DFT results

1. In-Ga-Zn oxide (amorphous, 1:4:1 metal atomic ratio), O atom (bonded to 1 In, 1 Ga and 1 Zn at 1.86 to 2.11 Å), non-defective cell, melt-quench realization 8: HSE06 on r2SCAN geometries (remark: such values missed their lab check; a learned potential made the glass) C_Q(¹⁷O) 4.37 MHz
2. amorphous InGaO_x (In/Ga = 1/5), O atom (bonded to 3 Ga; 2.76 Å from the defect) at an O vacancy holding one H (charge +1; as H on metal; the missing O was bonded to 3 Ga; nearest metals Ga at 2.0 Å, Ga at 2.1 Å, Ga at 2.2 Å, In at 3.5 Å and In at 3.7 Å): r²SCAN (remark: such values missed their lab check; a learned potential made the glass) C_Q(¹⁷O) 4.67 MHz, ηQ 0.69
3. In-Ga-Zn oxide (amorphous, 3:2:1 metal atomic ratio), O atom (bonded to 1 In, 2 Ga and 1 Zn; 3.13 Å from the defect) at an O vacancy (charge 0; the missing O was bonded to 3 In and 1 Zn; nearest metals In at 1.9 Å, Zn at 1.9 Å, In at 2.1 Å, In at 3.2 Å and Zn at 3.5 Å): HSE06 on r2SCAN geometries (remark: such values missed their lab check; a learned potential made the glass; it may ionize in a larger cell) C_Q(¹⁷O) 0.96 MHz
4. In-Ga-Zn oxide (amorphous, 2:3:1 metal atomic ratio), O atom (bonded to 2 Ga and 2 Zn; 3.90 Å from the defect) at interstitial H (charge -1; as H on metal; nearest metals In at 1.8 Å, Zn at 1.9 Å, Ga at 2.3 Å, In at 2.6 Å and In at 3.5 Å): r²SCAN (remark: such values missed their lab check; a learned potential made the glass; usually not the lowest form at this charge; includes a lasting rearrangement of the glass) C_Q(¹⁷O) 3.39 MHz, ηQ 0.65
5. amorphous InGaO_x (In/Ga = 1/2), O atom (bonded to 2 In and 2 Ga at 1.87 to 2.36 Å), non-defective cell, melt-quench realization 7: r²SCAN (remark: such values missed their lab check; a learned potential made the glass) C_Q(¹⁷O) 2.39 MHz, ηQ 0.84
6. In-Ga-Zn oxide (amorphous, 2:1:3 metal atomic ratio), O atom (of a hydroxyl; neighbours Ga at 1.87 Å (which has 4 O), In at 2.17 Å (5 O); H at 0.996 Å; 1.0 Å from the defect) at an O vacancy holding two H (charge +2; as one H on metal and a hydroxyl; the missing O was bonded to 1 Ga and 3 Zn; nearest metals Zn at 1.9 Å, Zn at 2.0 Å, Zn at 2.3 Å, Ga at 3.1 Å and Zn at 3.4 Å): r²SCAN (remark: such values missed their lab check; a learned potential made the glass; the sign means little, as η is near 1) C_Q(¹⁷O) -4.08 MHz, ηQ 0.89
7. amorphous Ga-Zn oxide (Ga:Zn = 2:1), O atom (bonded to 3 Ga and 1 Zn; to 2 Ga and 1 Zn without the defect; 3.73 Å from the defect) at interstitial H (charge -1; as a hydroxyl; nearest metals Ga at 2.4 Å, Zn at 2.5 Å, Zn at 2.6 Å, Zn at 2.6 Å and Ga at 2.7 Å): r²SCAN (remark: such values missed their lab check; a learned potential made the glass; metals trap two of the electrons; includes a lasting rearrangement of the glass) C_Q(¹⁷O) 3.26 MHz, ηQ 0.24
8. low-density amorphous InGaZnO₄ (5.53 g/cm³), O atom (bonded to 2 In and 2 Ga; 3.28 Å from the defect) at an O vacancy with one H 2.6 Å away (charge -1; as H on metal; the missing O was bonded to 2 In and 1 Zn; the metals nearest to the vacant site are In at 1.5 Å, In at 1.9 Å, Zn at 3.3 Å, Zn at 3.4 Å and Zn at 3.5 Å): HSE06 on r2SCAN geometries (remark: such values missed their lab check; a learned potential made the glass; the structure isn't a minimum in HSE06; metals trap two of the electrons, and in HSE06 such forms are almost never as stable as charge +1) C_Q(¹⁷O) 2.31 MHz
9. amorphous In₂O₃, O atom (bonded to 3 In at 2.07 to 2.22 Å), non-defective cell, melt-quench realization 7: r²SCAN (remark: such values missed their lab check; a learned potential made the glass) C_Q(¹⁷O) 5.46 MHz, ηQ 0.72
10. amorphous InZnO_x (In/Zn = 2/1), O atom (bonded to 3 In and 1 Zn; 3.31 Å from the defect) at an O vacancy holding one H (charge -1; as H on metal; the missing O was bonded to 3 In; nearest metals In at 1.9 Å, In at 2.0 Å, In at 2.7 Å, Zn at 3.0 Å and Zn at 3.1 Å): LAK on r2SCAN geometries (remark: such values missed their lab check; a learned potential made the glass; it may ionize in a larger cell; metals trap two of the electrons, and in HSE06 such forms are almost never as stable as charge +1) C_Q(¹⁷O) 2.90 MHz
11. amorphous GaZnO_x (Ga/Zn = 1/2), O atom (bonded to 3 Ga; 2.61 Å from the defect) at an O vacancy holding one H (charge -1; as H on metal; the missing O was bonded to 1 Ga and 2 Zn; nearest metals Zn at 1.5 Å, Ga at 1.6 Å, Zn at 1.9 Å, Ga at 3.2 Å and Zn at 3.2 Å): LAK on r2SCAN geometries (remark: such values missed their lab check; a learned potential made the glass; metals trap two of the electrons, and in HSE06 such forms are almost never as stable as charge +1) C_Q(¹⁷O) 4.76 MHz
12. amorphous GaZnO_x (Ga/Zn = 5/1), O atom (bonded to 3 Ga at 1.83 to 1.93 Å), non-defective cell, melt-quench realization 4: HSE06 on r2SCAN geometries (remark: such values missed their lab check; a learned potential made the glass) C_Q(¹⁷O) 4.69 MHz
13. In-Ga-Zn oxide (amorphous, 5:1:6 metal atomic ratio), O atom (bonded to 2 In and 3 Zn at 1.98 to 2.38 Å), non-defective cell, melt-quench realization 6: HSE06 on r2SCAN geometries (remark: such values missed their lab check; a learned potential made the glass) C_Q(¹⁷O) 2.81 MHz
14. In-Ga-Zn oxide (amorphous, 1:3:2 metal atomic ratio), O atom (bonded to 2 In and 1 Ga; 2.81 Å from the defect) at an O vacancy (charge +2; the missing O was bonded to 1 In, 1 Ga and 2 Zn; nearest metals Ga at 2.0 Å, Zn at 2.1 Å, Zn at 2.5 Å, In at 2.7 Å and Ga at 3.5 Å): LAK on r2SCAN geometries (remark: such values missed their lab check; a learned potential made the glass; includes a lasting rearrangement of the glass) C_Q(¹⁷O) 3.78 MHz
15. amorphous GaZnO_x (Ga/Zn = 1/1), O atom (bonded to 2 Ga and 1 Zn; 3.11 Å from the defect) at an O vacancy holding one H (charge +1; as H on metal; the missing O was bonded to 1 Ga and 2 Zn; nearest metals Zn at 2.0 Å, Ga at 2.1 Å, Zn at 2.3 Å, Ga at 2.9 Å and Ga at 3.2 Å): HSE06 on r2SCAN geometries (remark: such values missed their lab check; a learned potential made the glass; the sign means little, as η is near 1) C_Q(¹⁷O) -4.00 MHz
16. amorphous InZnO_x (In/Zn = 1/5), O atom (bonded to 4 Zn; 3.76 Å from the defect) at interstitial H (charge -1; as a hydroxyl; nearest metals Zn at 2.4 Å, Zn at 2.4 Å, Zn at 2.4 Å, Zn at 2.6 Å and Zn at 2.7 Å): HSE06 on r2SCAN geometries (remark: such values missed their lab check; a learned potential made the glass; metals trap two of the electrons, and in HSE06 such forms are almost never as stable as charge +1; includes a lasting rearrangement of the glass) C_Q(¹⁷O) -1.63 MHz
17. amorphous In-Zn oxide (In:Zn = 5:1), O atom (bonded to 4 In; 3.28 Å from the defect) at an O vacancy holding one H (charge +1; as H on metal; the missing O was bonded to 1 In and 2 Zn; nearest metals Zn at 1.8 Å, Zn at 1.9 Å, In at 2.0 Å, In at 3.2 Å and In at 3.7 Å): HSE06 on r2SCAN geometries (remark: such values missed their lab check; a learned potential made the glass) C_Q(¹⁷O) 3.41 MHz
18. amorphous InGaO_x (In/Ga = 3/1), O atom (bonded to 4 In at 2.10 to 2.37 Å), non-defective cell, melt-quench realization 5: HSE06 on r2SCAN geometries (remark: such values missed their lab check; a learned potential made the glass) C_Q(¹⁷O) 2.71 MHz
19. amorphous In-Ga-Zn oxide (In:Ga:Zn = 1:2:1), O atom (bonded to 2 Ga and 1 Zn; 2.92 Å from the defect) at interstitial H (charge -1; as H on metal; nearest metals Ga at 1.5 Å, Ga at 2.6 Å, Ga at 2.8 Å, Ga at 3.4 Å and Zn at 3.4 Å): LAK on r2SCAN geometries (remark: such values missed their lab check; a learned potential made the glass; usually not the lowest form at this charge; includes a lasting rearrangement of the glass) C_Q(¹⁷O) -5.11 MHz
20. amorphous InGaO_x (In/Ga = 2/1), O atom (bonded to 2 In and 1 Ga; 3.09 Å from the defect) at interstitial H (charge -1; as H on metal; nearest metals In at 1.8 Å, In at 2.0 Å, In at 3.0 Å, In at 3.4 Å and Ga at 3.5 Å): HSE06 on r2SCAN geometries (remark: such values missed their lab check; a learned potential made the glass; usually not the lowest form at this charge; includes a lasting rearrangement of the glass) C_Q(¹⁷O) 5.51 MHz
21. amorphous InZnO_x (In/Zn = 1/2), O atom (bonded to 1 In and 2 Zn; 3.87 Å from the defect) at interstitial H (charge +1; as a hydroxyl; nearest metals Zn at 2.4 Å, Zn at 2.5 Å, In at 2.7 Å, In at 2.7 Å and Zn at 3.0 Å): LAK on r2SCAN geometries (remark: such values missed their lab check; a learned potential made the glass) C_Q(¹⁷O) 3.81 MHz
22. amorphous In-Ga-Zn oxide (In:Ga:Zn = 2:1:2), O atom (neighbours Zn at 2.05 Å (which has 4 O), In at 2.08 Å (4 O), In at 2.10 Å (6 O), In at 2.17 Å (5 O); 2.25 Å from the defect) at an O vacancy (charge +2; the missing O was bonded to 1 In and 3 Zn; nearest metals Zn at 1.9 Å, Zn at 2.4 Å, Zn at 2.4 Å, In at 2.6 Å and Zn at 3.1 Å): HSE06 on r2SCAN geometries (remark: such values missed their lab check; a learned potential made the glass) C_Q(¹⁷O) 2.28 MHz, ηQ 0.84
23. In-Ga-Zn oxide (amorphous, 4:1:1 metal atomic ratio), O atom (bonded to 4 In; 3.01 Å from the defect) (the higher in coupling of 2 such) at an O vacancy with one H 2.9 Å away (charge -1; as H on metal; the missing O was bonded to 3 In and 1 Zn; the metals nearest to the vacant site are In at 1.9 Å, In at 2.1 Å, Zn at 2.2 Å, In at 2.2 Å and In at 3.6 Å): r²SCAN (remark: such values missed their lab check; a learned potential made the glass; it may ionize in a larger cell; metals trap two of the electrons, and in HSE06 such forms are almost never as stable as charge +1; the sign means little, as η is near 1) C_Q(¹⁷O) 1.95 MHz, ηQ 0.95
24. In-Ga-Zn oxide (amorphous, 10:1:1 metal atomic ratio), O atom (bonded to 2 In, 1 Ga and 1 Zn; to 1 In, 1 Ga and 1 Zn without the defect; 2.48 Å from the defect) at interstitial H (charge -1; as H on metal; nearest metals Zn at 1.9 Å, Ga at 2.0 Å, In at 2.1 Å, In at 3.1 Å and In at 3.1 Å): HSE06 on r2SCAN geometries (remark: such values missed their lab check; a learned potential made the glass; usually not the lowest form at this charge) C_Q(¹⁷O) -4.43 MHz
25. In-Ga-Zn oxide (amorphous, 1:3:6 metal atomic ratio), O atom (bonded to 1 In, 1 Ga and 1 Zn; 3.35 Å from the defect) at an O vacancy holding two H (charge +2; as one H on metal and a hydroxyl; the missing O was bonded to 3 In and 1 Zn; nearest metals In at 2.2 Å, In at 2.4 Å, Zn at 2.5 Å, In at 3.1 Å and In at 3.2 Å): LAK on r2SCAN geometries (remark: such values missed their lab check; a learned potential made the glass) C_Q(¹⁷O) 4.00 MHz
26. amorphous Ga₂O₃, O atom (neighbours Ga at 1.81 Å (which has 4 O), Ga at 1.82 Å (4 O), Ga at 1.92 Å (3 O); 3.01 Å from the defect) at an O vacancy (charge 0; the missing O was bonded to 3 Ga; nearest metals Ga at 1.6 Å, Ga at 1.6 Å, Ga at 2.7 Å, Ga at 3.1 Å and Ga at 3.6 Å): LAK on r2SCAN geometries (remark: such values missed their lab check; a learned potential made the glass) C_Q(¹⁷O) 4.93 MHz, ηQ 0.14
27. amorphous InZnO_x (In/Zn = 1/3), O atom (bonded to 1 In and 3 Zn; 3.48 Å from the defect) at interstitial H (charge +1; as a hydroxyl; nearest metals Zn at 2.4 Å, In at 2.5 Å, Zn at 2.5 Å, In at 2.6 Å and Zn at 3.0 Å): LAK on r2SCAN geometries (remark: such values missed their lab check; a learned potential made the glass) C_Q(¹⁷O) -1.52 MHz